DFT results

Crystal  Case  Theory  Remark  Result
bare Si0.5Ge0.5(100), with buckled dimers (p(2×2))  Ti atom (in Cl3Ti; bonded to 3 Cl, and to 2 Ge and 2 Si of the surface) of reacted TiCl4 (split into Cl3Ti (on Ge and Si) and Cl (on Si)), coverage 0.82 per nm²  r2SCAN ΔSCF on r2SCAN+rVV10 geometries  not checked against measurements; one random arrangement of the alloy; other products may be lower; less sure, as electrons probably drifted into a level that the hole pulls down; less sure for a transition metal in a compound  Ti 2p3/2 core-level shift with respect to Ti bound to 4 Cl atoms in gaseous TiCl4 -4.31 eV; Ti 2p3/2 core-level shift minus its initial-state part, relative to Ti bonded to 4 Cl in gas-phase TiCl4 -3.50 eV
fully NH-covered TiN(111), with NH on the N sites that continue the bulk lattice  surface Ti atom (bonded to 3 N, and to 3 O of the adsorbate; 1.0 Å above the adsorbate-free surface's top heavy atom) beside intact adsorbed O3, coverage 1.08 per nm²  r2SCAN ΔSCF on r2SCAN+rVV10 geometries  its lab check passed, but had no case like this; an idealized termination; at best metastable, as a reacted form is lower; a bond of the surface opens  XPS chemical shift of Ti 2p3/2 from the substrate component 1.11 eV; initial-state contribution to the substrate-referenced titanium 2p3/2 binding-energy shift 0.28 eV; final-state (screening) contribution to the Ti 2p3/2 binding energy shift from the substrate line 0.83 eV